1. CSi (space group No. 216), tensile loading in the [221] direction, uniaxial stress state: DFT-r2SCAN shortest Si-C distance (among the unstrained crystal's neighbours, at the highest stress) 1.87 Å, longest Si-C distance (among the unstrained crystal's neighbours, at the highest stress) 2.23 Å